{"formula": "zincblende BeSe", "sg": "F-43m", "xc": "PBEsol on HSE06 bands + SOC", "electron mobility averaged over all directions at 300 K [cm2/V·s]": 547.5, "electron mobility along the stress direction at 300 K [cm2/V·s]": 547.5, "average electron mobility perpendicular to the stress at 300 K [cm2/V·s]": 547.5, "μh (300 K, directional average) [cm2/V·s]": 271.8, "longitudinal hole mobility μh (along the stress, T = 300 K) [cm2/V·s]": 271.8, "mean transverse hole mobility μh (⊥ loading axis, T = 300 K) [cm2/V·s]": 271.8}
{"formula": "tetragonal GaInN2", "sg": "P-4m2", "xc": "PBEsol on HSE06 bands + SOC", "electron mobility averaged over all directions at 300 K [cm2/V·s]": 2905, "basal-plane electron mobility at 300 K [cm2/V·s]": 3013, "c-axis electron mobility at 300 K [cm2/V·s]": 2689, "μh (300 K, directional average) [cm2/V·s]": 121.4, "basal-plane μp at 300 K [cm2/V·s]": 129.2, "hole mobility parallel to c at T = 300 K [cm2/V·s]": 105.8}
{"formula": "rhombohedral HNSr2", "sg": "R-3m", "xc": "PBEsol on HSE06 bands + SOC", "electron mobility averaged over all directions at 300 K [cm2/V·s]": 64.79, "basal-plane electron mobility at 300 K [cm2/V·s]": 66.93, "c-axis electron mobility at 300 K [cm2/V·s]": 60.49, "electron mobility along the stress direction at 300 K [cm2/V·s]": 66.93, "average electron mobility perpendicular to the stress at 300 K [cm2/V·s]": 63.71}
{"formula": "rhombohedral AlBP2", "sg": "R3m", "xc": "PBEsol on HSE06 bands + SOC", "electron mobility averaged over all directions at 300 K [cm2/V·s]": 459.8, "basal-plane electron mobility at 300 K [cm2/V·s]": 392.8, "average electron mobility perpendicular to the stress at 300 K [cm2/V·s]": 392.8}
{"formula": "BN", "sg": "F-43m", "case": "at 8 GPa", "xc": "PBEsol on HSE06 bands + SOC", "electron mobility averaged over all directions at 300 K [cm2/V·s]": 1324, "μh (300 K, directional average) [cm2/V·s]": 397.8, "experiment": "BN (cubic, F-43m) at ambient pressure: hole mobility 500 cm²/(V s) (300 K); BN (zincblende, F-43m): electron mobility 200 cm²/(V s) (n-type, highest achieved, donor density 6e16 cm-3)"}
{"formula": "rhombohedral BeSe2Zn", "sg": "R3m", "case": "(0001) biaxial strain, ε = +0.5%", "xc": "PBEsol on HSE06 bands + SOC", "electron mobility averaged over all directions at 300 K [cm2/V·s]": 170.9, "electron mobility μn (avg. in strained plane, T = 300 K) [cm2/V·s]": 159.3, "electron mobility μ⊥ (perpendicular to the strained plane, T = 300 K) [cm2/V·s]": 194.1, "μh (300 K, directional average) [cm2/V·s]": 133.5, "average hole mobility in the strained plane at 300 K [cm2/V·s]": 171.5, "hole mobility perpendicular to the strained plane at 300 K [cm2/V·s]": 57.58}
{"formula": "trigonal Li2N2Zr", "sg": "P-3m1", "case": "(0001) biaxial strain, ε = -0.8%", "xc": "PBEsol on HSE06 bands + SOC", "electron mobility averaged over all directions at 300 K [cm2/V·s]": 48.13, "electron mobility μn (avg. in strained plane, T = 300 K) [cm2/V·s]": 64.09, "μh (300 K, directional average) [cm2/V·s]": 81.06, "average hole mobility in the strained plane at 300 K [cm2/V·s]": 107.8, "hole mobility perpendicular to the strained plane at 300 K [cm2/V·s]": 27.57}
{"formula": "rhombohedral Ca2HN", "sg": "R-3m", "xc": "PBEsol on HSE06 bands + SOC", "electron mobility averaged over all directions at 300 K [cm2/V·s]": 89.64, "basal-plane electron mobility at 300 K [cm2/V·s]": 91.69, "c-axis electron mobility at 300 K [cm2/V·s]": 85.56}
{"formula": "NaCl-type CaS", "case": "(001) biaxial strain, ε = -1.5%", "xc": "PBEsol on HSE06 bands + SOC", "electron mobility averaged over all directions at 300 K [cm2/V·s]": 92.42, "electron mobility μn (avg. in strained plane, T = 300 K) [cm2/V·s]": 91.14, "electron mobility μ⊥ (perpendicular to the strained plane, T = 300 K) [cm2/V·s]": 94.97, "μh (300 K, directional average) [cm2/V·s]": 38.48, "average hole mobility in the strained plane at 300 K [cm2/V·s]": 41.91, "hole mobility perpendicular to the strained plane at 300 K [cm2/V·s]": 31.61}
{"formula": "zincblende TeZn", "case": "(111) biaxial strain, ε = +0.5%", "xc": "PBEsol on HSE06 bands + SOC", "electron mobility averaged over all directions at 300 K [cm2/V·s]": 1407, "electron mobility μn (avg. in strained plane, T = 300 K) [cm2/V·s]": 1416, "electron mobility μ⊥ (perpendicular to the strained plane, T = 300 K) [cm2/V·s]": 1387, "μh (300 K, directional average) [cm2/V·s]": 176.7, "average hole mobility in the strained plane at 300 K [cm2/V·s]": 141.2, "hole mobility perpendicular to the strained plane at 300 K [cm2/V·s]": 247.7, "experiment": "unstrained TeZn (F-43m): hole mobility 100 cm²/(V s) (298 K); unstrained TeZn (sphalerite, F-43m): electron mobility 340 cm²/(V s) (298 K)"}
{"formula": "tetragonal Al2BGaN4", "sg": "I-42m", "case": "(100) biaxial strain, ε = +0.8%", "xc": "PBEsol on HSE06 bands + SOC", "electron mobility averaged over all directions at 300 K [cm2/V·s]": 632.9, "electron mobility μn (avg. in strained plane, T = 300 K) [cm2/V·s]": 575.0, "electron mobility μ⊥ (perpendicular to the strained plane, T = 300 K) [cm2/V·s]": 748.5, "μh (300 K, directional average) [cm2/V·s]": 71.55, "average hole mobility in the strained plane at 300 K [cm2/V·s]": 64.87, "hole mobility perpendicular to the strained plane at 300 K [cm2/V·s]": 84.91}
{"formula": "rhombohedral STeZn2", "sg": "R3m", "case": "(0001) biaxial strain, ε = +2.25%", "xc": "PBEsol on HSE06 bands + SOC", "electron mobility averaged over all directions at 300 K [cm2/V·s]": 423.0, "electron mobility μn (avg. in strained plane, T = 300 K) [cm2/V·s]": 409.2, "electron mobility μ⊥ (perpendicular to the strained plane, T = 300 K) [cm2/V·s]": 450.6, "μh (300 K, directional average) [cm2/V·s]": 157.6, "average hole mobility in the strained plane at 300 K [cm2/V·s]": 217.1, "hole mobility perpendicular to the strained plane at 300 K [cm2/V·s]": 38.48}